Relaxed structures from a DFT study of SiH2Cl2 adsorbed on Si-terminated NiSi2(111) precovered with 1.7 PF3 per nm²

They can include metastable forms and reference structures, such as a clean host or a free molecule. Learned potentials proposed many of the starting structures, and made any amorphous part.

A slab (Cl2F6H2Ni36P2Si73), relaxed in rev-vdW-DF2 with the first 54 atoms held:
121
Lattice="11.5344 0 0 -5.7672 9.9891 0 0 0 30" pbc="T T F"
Si 0 2.22 6
Si 3.845 2.22 6
Si 7.69 2.22 6
Si -1.922 5.55 6
Si 1.922 5.55 6
Si 5.767 5.55 6
Si -3.845 8.879 6
Si 0 8.879 6
Si 3.845 8.879 6
Ni 1.922 1.11 6.785
Ni 5.767 1.11 6.785
Ni 9.612 1.11 6.785
Ni 0 4.44 6.785
Ni 3.845 4.44 6.785
Ni 7.69 4.44 6.785
Ni -1.922 7.769 6.785
Ni 1.922 7.769 6.785
Ni 5.767 7.769 6.785
Si 0 0 7.57
Si 3.845 0 7.57
Si 7.69 0 7.57
Si -1.922 3.33 7.57
Si 1.922 3.33 7.57
Si 5.767 3.33 7.57
Si -3.845 6.659 7.57
Si 0 6.659 7.57
Si 3.845 6.659 7.57
Si 1.922 1.11 9.139
Si 5.767 1.11 9.139
Si 9.612 1.11 9.139
Si 0 4.44 9.139
Si 3.845 4.44 9.139
Si 7.69 4.44 9.139
Si -1.922 7.769 9.139
Si 1.922 7.769 9.139
Si 5.767 7.769 9.139
Ni 0 0 9.924
Ni 3.845 0 9.924
Ni 7.69 0 9.924
Ni -1.922 3.33 9.924
Ni 1.922 3.33 9.924
Ni 5.767 3.33 9.924
Ni -3.845 6.659 9.924
Ni 0 6.659 9.924
Ni 3.845 6.659 9.924
Si 0 2.22 10.709
Si 3.845 2.22 10.709
Si 7.69 2.22 10.709
Si -1.922 5.55 10.709
Si 1.922 5.55 10.709
Si 5.767 5.55 10.709
Si -3.845 8.879 10.709
Si 0 8.879 10.709
Si 3.845 8.879 10.709
Si -1.891 3.311 12.279
Si 1.956 3.312 12.273
Si 5.801 3.311 12.273
Si -3.812 6.64 12.273
Si 0.034 6.64 12.273
Si 3.877 6.641 12.276
Si -5.735 9.969 12.273
Si -1.891 9.971 12.276
Si 1.956 9.97 12.273
Ni 0.038 2.198 13.063
Ni 3.881 2.205 13.056
Ni 7.722 2.197 13.065
Ni -1.887 5.533 13.065
Ni 1.955 5.528 13.064
Ni 5.806 5.527 13.065
Ni -3.814 8.855 13.056
Ni 0.038 8.857 13.055
Ni 3.88 8.862 13.064
Si 1.967 1.084 13.848
Si 5.798 1.085 13.848
Si 1.963 7.746 13.848
Si -1.885 7.755 13.848
Si 9.65 1.089 13.855
Si 0.038 4.417 13.855
Si 3.882 4.423 13.853
Si 7.729 4.417 13.858
Si 5.8 7.746 13.853
Si 0.093 2.166 15.444
Si 3.899 2.23 15.437
Si 7.702 2.166 15.446
Si 1.964 5.511 15.448
Si -1.869 5.566 15.446
Si -3.826 8.827 15.437
Si 0.086 8.829 15.436
Si 3.899 8.863 15.448
Si 5.835 5.51 15.451
Ni 1.995 1.068 16.158
Ni 5.802 1.068 16.158
Ni 9.667 1.087 16.161
Ni 0.048 4.404 16.161
Ni 3.899 4.418 16.164
Ni 7.754 4.403 16.166
Ni 1.984 7.734 16.155
Ni 5.813 7.733 16.164
Ni -1.869 7.76 16.158
Si -1.866 3.297 16.803
Si 3.895 6.63 16.848
Si -1.869 9.958 16.81
Si 1.973 3.294 16.931
Si 5.823 3.293 16.938
Si -3.785 6.629 16.938
Si 0.048 6.628 16.931
Si -5.711 9.963 16.931
Si 1.973 9.963 16.931
P -1.816 3.269 19.144
P -1.853 9.95 19.162
F -0.596 2.563 19.836
H 4.975 6.001 19.775
F 3.919 1.345 19.905
F 8.537 2.567 19.905
F -1.792 4.645 19.904
F -3.049 9.253 19.905
F -0.646 9.254 19.885
Cl 2.121 5.692 20.174
Cl 3.798 8.621 20.171
Si 3.911 6.612 20.61
H 4.153 6.476 22.066

A slab (Cl2F6H2Ni36P2Si73), relaxed in rev-vdW-DF2 with the first 54 atoms held:
121
Lattice="11.5344 0 0 -5.7672 9.9891 0 0 0 30" pbc="T T F"
Si 0 2.22 6
Si 3.845 2.22 6
Si 7.69 2.22 6
Si -1.922 5.55 6
Si 1.922 5.55 6
Si 5.767 5.55 6
Si -3.845 8.879 6
Si 0 8.879 6
Si 3.845 8.879 6
Ni 1.922 1.11 6.785
Ni 5.767 1.11 6.785
Ni 9.612 1.11 6.785
Ni 0 4.44 6.785
Ni 3.845 4.44 6.785
Ni 7.69 4.44 6.785
Ni -1.922 7.769 6.785
Ni 1.922 7.769 6.785
Ni 5.767 7.769 6.785
Si 0 0 7.57
Si 3.845 0 7.57
Si 7.69 0 7.57
Si -1.922 3.33 7.57
Si 1.922 3.33 7.57
Si 5.767 3.33 7.57
Si -3.845 6.659 7.57
Si 0 6.659 7.57
Si 3.845 6.659 7.57
Si 1.922 1.11 9.139
Si 5.767 1.11 9.139
Si 9.612 1.11 9.139
Si 0 4.44 9.139
Si 3.845 4.44 9.139
Si 7.69 4.44 9.139
Si -1.922 7.769 9.139
Si 1.922 7.769 9.139
Si 5.767 7.769 9.139
Ni 0 0 9.924
Ni 3.845 0 9.924
Ni 7.69 0 9.924
Ni -1.922 3.33 9.924
Ni 1.922 3.33 9.924
Ni 5.767 3.33 9.924
Ni -3.845 6.659 9.924
Ni 0 6.659 9.924
Ni 3.845 6.659 9.924
Si 0 2.22 10.709
Si 3.845 2.22 10.709
Si 7.69 2.22 10.709
Si -1.922 5.55 10.709
Si 1.922 5.55 10.709
Si 5.767 5.55 10.709
Si -3.845 8.879 10.709
Si 0 8.879 10.709
Si 3.845 8.879 10.709
Si -1.888 3.31 12.272
Si 1.954 3.31 12.272
Si 5.8 3.311 12.274
Si -3.811 6.641 12.272
Si 0.031 6.639 12.275
Si 3.877 6.641 12.273
Si -5.733 9.97 12.274
Si -1.89 9.968 12.272
Si 1.956 9.968 12.273
Ni 0.036 2.201 13.065
Ni 3.877 2.197 13.059
Ni 7.729 2.197 13.058
Ni -1.89 5.527 13.071
Ni 1.957 5.528 13.065
Ni 5.803 5.532 13.058
Ni -3.807 8.858 13.064
Ni 0.034 8.858 13.067
Ni 3.881 8.858 13.064
Si 5.805 1.089 13.848
Si 3.884 4.417 13.846
Si 1.956 1.085 13.852
Si 9.655 1.086 13.851
Si 0.037 4.417 13.856
Si 7.724 4.414 13.854
Si -1.886 7.747 13.857
Si 1.961 7.747 13.852
Si 5.806 7.752 13.852
Si 0.056 2.195 15.448
Si 3.868 2.17 15.436
Si 7.777 2.169 15.433
Si 1.982 5.513 15.446
Si 5.822 5.557 15.435
Si -3.785 8.845 15.449
Si 3.894 8.844 15.446
Si 0.051 8.856 15.448
Si -1.881 5.512 15.451
Ni 1.971 1.075 16.165
Ni 5.822 1.089 16.153
Ni 9.676 1.073 16.165
Ni 0.052 4.409 16.165
Ni 3.908 4.404 16.15
Ni 7.731 4.399 16.165
Ni -1.869 7.736 16.165
Ni 1.974 7.737 16.157
Ni 5.822 7.748 16.166
Si 5.818 3.296 16.81
Si -1.875 3.299 16.91
Si 1.984 3.304 16.909
Si -3.795 6.621 16.915
Si 0.052 6.628 16.866
Si 3.898 6.621 16.902
Si -5.712 9.957 16.877
Si -1.862 9.963 16.912
Si 1.971 9.962 16.901
P 5.699 3.252 19.185
H 3.181 8.384 19.59
F 4.463 2.545 19.839
F 0.306 2.164 19.893
F 5.667 4.626 19.945
F 6.866 2.542 19.959
Cl 1.986 5.794 20.12
Cl 0.356 8.745 20.131
F 1.978 0.462 20.183
P 0.392 0.611 20.241
Si 2.156 7.812 20.499
F 0.264 0.758 21.828
H 2.482 7.987 21.934

A slab (Cl2F6H2Ni36P2Si73), relaxed in rev-vdW-DF2 with the first 54 atoms held:
121
Lattice="11.5344 0 0 -5.7672 9.9891 0 0 0 30" pbc="T T F"
Si 0 2.22 6
Si 3.845 2.22 6
Si 7.69 2.22 6
Si -1.922 5.55 6
Si 1.922 5.55 6
Si 5.767 5.55 6
Si -3.845 8.879 6
Si 0 8.879 6
Si 3.845 8.879 6
Ni 1.922 1.11 6.785
Ni 5.767 1.11 6.785
Ni 9.612 1.11 6.785
Ni 0 4.44 6.785
Ni 3.845 4.44 6.785
Ni 7.69 4.44 6.785
Ni -1.922 7.769 6.785
Ni 1.922 7.769 6.785
Ni 5.767 7.769 6.785
Si 0 0 7.57
Si 3.845 0 7.57
Si 7.69 0 7.57
Si -1.922 3.33 7.57
Si 1.922 3.33 7.57
Si 5.767 3.33 7.57
Si -3.845 6.659 7.57
Si 0 6.659 7.57
Si 3.845 6.659 7.57
Si 1.922 1.11 9.139
Si 5.767 1.11 9.139
Si 9.612 1.11 9.139
Si 0 4.44 9.139
Si 3.845 4.44 9.139
Si 7.69 4.44 9.139
Si -1.922 7.769 9.139
Si 1.922 7.769 9.139
Si 5.767 7.769 9.139
Ni 0 0 9.924
Ni 3.845 0 9.924
Ni 7.69 0 9.924
Ni -1.922 3.33 9.924
Ni 1.922 3.33 9.924
Ni 5.767 3.33 9.924
Ni -3.845 6.659 9.924
Ni 0 6.659 9.924
Ni 3.845 6.659 9.924
Si 0 2.22 10.709
Si 3.845 2.22 10.709
Si 7.69 2.22 10.709
Si -1.922 5.55 10.709
Si 1.922 5.55 10.709
Si 5.767 5.55 10.709
Si -3.845 8.879 10.709
Si 0 8.879 10.709
Si 3.845 8.879 10.709
Si -1.889 3.31 12.273
Si 1.957 3.311 12.273
Si 5.802 3.31 12.275
Si -3.813 6.64 12.273
Si 0.032 6.641 12.276
Si 3.878 6.639 12.273
Si -5.736 9.972 12.278
Si -1.889 9.97 12.273
Si 1.955 9.97 12.273
Ni 0.036 2.204 13.065
Ni 3.879 2.199 13.063
Ni 7.73 2.195 13.066
Ni -1.892 5.526 13.055
Ni 1.962 5.527 13.056
Ni 5.802 5.531 13.064
Ni -3.809 8.858 13.063
Ni 0.036 8.865 13.059
Ni 3.877 8.857 13.064
Si 0.038 4.427 13.849
Si -1.879 7.744 13.845
Si 1.954 7.743 13.848
Si 1.961 1.089 13.851
Si 5.805 1.093 13.855
Si 9.653 1.087 13.861
Si 3.886 4.416 13.851
Si 7.723 4.415 13.851
Si 5.805 7.747 13.854
Si 0.055 2.237 15.446
Si 3.888 2.18 15.445
Si -1.904 5.498 15.435
Si 2.012 5.498 15.437
Si 5.821 5.532 15.447
Si -3.757 8.828 15.444
Si 3.856 8.823 15.444
Si 0.053 8.886 15.441
Si 7.759 2.177 15.452
Ni 1.971 1.076 16.156
Ni 5.823 1.087 16.168
Ni 9.68 1.072 16.171
Ni 0.054 4.433 16.16
Ni 3.908 4.403 16.162
Ni 7.736 4.399 16.161
Ni -1.855 7.729 16.153
Ni 1.957 7.724 16.158
Ni 5.82 7.745 16.16
Si 0.051 6.629 16.811
Si -5.711 9.956 16.808
Si -1.859 3.301 16.934
Si 1.97 3.298 16.929
Si 5.815 3.301 16.851
Si -3.79 6.63 16.923
Si 3.897 6.634 16.935
Si 1.983 9.947 16.936
Si -1.874 9.954 16.93
H 7.538 2.214 19.063
P -0.024 6.729 19.16
P -5.522 9.894 19.152
F -4.394 8.981 19.749
F 0.065 8.15 19.822
F 0.559 1.241 19.911
F -1.304 6.176 19.874
F 1.089 5.982 19.978
F 4.784 9.386 19.989
Cl 6.715 4.71 20.306
Si 7.568 2.839 20.408
Cl 9.535 3.001 21
H 6.839 2.056 21.435

A slab (Cl2F6H2Ni36P2Si73), relaxed in rev-vdW-DF2 with the first 54 atoms held:
121
Lattice="11.5344 0 0 -5.7672 9.9891 0 0 0 30" pbc="T T F"
Si 0 2.22 6
Si 3.845 2.22 6
Si 7.69 2.22 6
Si -1.922 5.55 6
Si 1.922 5.55 6
Si 5.767 5.55 6
Si -3.845 8.879 6
Si 0 8.879 6
Si 3.845 8.879 6
Ni 1.922 1.11 6.785
Ni 5.767 1.11 6.785
Ni 9.612 1.11 6.785
Ni 0 4.44 6.785
Ni 3.845 4.44 6.785
Ni 7.69 4.44 6.785
Ni -1.922 7.769 6.785
Ni 1.922 7.769 6.785
Ni 5.767 7.769 6.785
Si 0 0 7.57
Si 3.845 0 7.57
Si 7.69 0 7.57
Si -1.922 3.33 7.57
Si 1.922 3.33 7.57
Si 5.767 3.33 7.57
Si -3.845 6.659 7.57
Si 0 6.659 7.57
Si 3.845 6.659 7.57
Si 1.922 1.11 9.139
Si 5.767 1.11 9.139
Si 9.612 1.11 9.139
Si 0 4.44 9.139
Si 3.845 4.44 9.139
Si 7.69 4.44 9.139
Si -1.922 7.769 9.139
Si 1.922 7.769 9.139
Si 5.767 7.769 9.139
Ni 0 0 9.924
Ni 3.845 0 9.924
Ni 7.69 0 9.924
Ni -1.922 3.33 9.924
Ni 1.922 3.33 9.924
Ni 5.767 3.33 9.924
Ni -3.845 6.659 9.924
Ni 0 6.659 9.924
Ni 3.845 6.659 9.924
Si 0 2.22 10.709
Si 3.845 2.22 10.709
Si 7.69 2.22 10.709
Si -1.922 5.55 10.709
Si 1.922 5.55 10.709
Si 5.767 5.55 10.709
Si -3.845 8.879 10.709
Si 0 8.879 10.709
Si 3.845 8.879 10.709
Si -1.889 3.31 12.273
Si 1.956 3.31 12.273
Si 5.799 3.314 12.275
Si -3.811 6.639 12.273
Si 0.032 6.641 12.276
Si 3.877 6.639 12.273
Si -5.735 9.966 12.279
Si -1.888 9.972 12.273
Si 1.955 9.972 12.273
Ni 0.035 2.198 13.06
Ni 3.878 2.2 13.063
Ni 7.726 2.2 13.062
Ni -1.891 5.525 13.058
Ni 1.96 5.526 13.059
Ni 5.802 5.536 13.065
Ni -3.803 8.855 13.066
Ni 0.036 8.865 13.055
Ni 3.874 8.854 13.067
Si 1.961 1.087 13.85
Si 9.648 1.087 13.85
Si 0.038 4.421 13.843
Si 5.804 1.094 13.852
Si 3.886 4.418 13.851
Si 7.722 4.418 13.853
Si -1.874 7.741 13.855
Si 1.95 7.741 13.856
Si 5.806 7.75 13.859
Si 0.054 2.226 15.439
Si 3.886 2.184 15.447
Si 7.756 2.185 15.447
Si -1.897 5.498 15.44
Si 2.005 5.499 15.441
Si 5.821 5.537 15.448
Si -3.746 8.82 15.445
Si 3.854 8.82 15.448
Si 0.055 8.895 15.435
Ni 1.972 1.069 16.154
Ni 5.822 1.096 16.163
Ni 9.672 1.07 16.154
Ni 0.055 4.42 16.15
Ni 3.908 4.407 16.162
Ni 7.736 4.408 16.165
Ni -1.842 7.724 16.17
Ni 1.952 7.723 16.171
Ni 5.822 7.75 16.169
Si 0.054 6.623 16.828
Si -5.712 9.959 16.801
Si -1.864 3.292 16.924
Si 1.971 3.291 16.922
Si 5.82 3.305 16.856
Si -3.787 6.634 16.934
Si 3.897 6.634 16.935
Si -1.871 9.955 16.928
Si 1.979 9.956 16.931
P 0.042 0.104 19.143
P 0.05 6.263 19.188
H 5.839 0.106 19.589
F 0.045 1.532 19.794
F -1.153 5.451 19.787
F 1.256 5.456 19.79
F -4.527 9.441 19.922
F 4.606 9.446 19.919
Cl 4.13 2.37 20.145
Cl 7.506 2.4 20.147
F 0.047 7.486 20.186
Si 5.828 1.263 20.513
H 5.83 0.883 21.946
